{"formula": "Ge3Pb4Sn", "sg": "R3m", "xc": "HSE06", "E_form [eV atom⁻¹]": 0.23}
{"formula": "cubic CdSe", "sg": "F-43m", "case": "(110)-plane biaxial strain: -3%, cell clamped out of plane", "expt.": "unstrained CdSe (zincblende, F-43m): zone-centre TO phonon 169 cm⁻¹ (300 K)", "xc": "PBEsol", "remark": "without LO-TO splitting", "maximum zone-center phonon frequency (no LO-TO splitting) [cm-1]": 188}